First-principles data

[SevenNet-0 (machine-learned potential)] La₂LuScO₆(112̄0) slab [P6̄m2, no. 187], 5.6 Å film: surface energy = 0.95 J m-2
[BEEF-vdW] Au8Ga2Sb [C2/m], (110) surface, 7.5 Å film (remark: doubtful: it includes the strain energy of another functional's geometry): surface energy = 0.49 J m-2
[HISS] LaAgZn2 [Fm-3m], (110) surface, 4.8 Å film (remark: doubtful: it includes the strain energy of another functional's geometry): surface energy = 0.83 J m-2
[SevenNet-0 (machine-learned potential)] MoNi₂Cu(110) slab [P4/mmm, no. 123], 5.5 Å film: surface energy = 2.34 J m-2
[GGA-PBEsol] PdCd [P4/mmm], (110) surface, 10.6 Å film: surface energy = 1.24 J m-2
[r²SCAN] Ta₄NbGe₃(010) slab [I4/mcm, no. 140], 10.1 Å film: surface energy = 2.57 J m-2
[r²SCAN] Al2Si2O7 [P21/c], (010) surface, 4.7 Å film: surface energy = 0.97 J m-2
[GGA-PBEsol] Pt₅NiGeSi₂(010) slab [Amm2, no. 38], 5.8 Å film: surface energy = 1.90 J m-2
[HSE] LaScTiIr₂(100) slab [I4̄m2, no. 119], 8.5 Å film (remark: doubtful: it includes the strain energy of another functional's geometry): surface energy = 1.38 J m-2
[r²SCAN] Cd3Se2Te [Cc], (010) surface, 11.4 Å film: surface energy = 0.29 J m-2
[SevenNet-l3i5 (machine-learned potential)] LaRu2Si2N [I4/mmm], (100) surface, 6.1 Å film: surface energy = 1.75 J m-2
[rMS-RPBEl] Ni₃AuZn₂(101) slab [P4/mmm, no. 123], 8.0 Å film (remark: doubtful: it includes the strain energy of another functional's geometry): surface energy = 1.67 J m-2
[HSE] AlB₅N₆(100) slab [C2, no. 5], 4.0 Å film: surface energy = 2.62 J m-2
[SevenNet-0 (machine-learned potential)] TaVO5 [P4/n], (100) surface, 6.8 Å film: surface energy = 0.53 J m-2
[r²SCAN] Mg₃Rh₂Zn₄(100) slab [C2/m, no. 12], 4.2 Å film: surface energy = 1.52 J m-2
[GGA-PBEsol] Bi₂Te₂Se(010) slab [P2₁/m, no. 11], 6.5 Å film (remark: doubtful: the cell's symmetry or starting geometry may have kept it from a lower structure): surface energy = 0.36 J m-2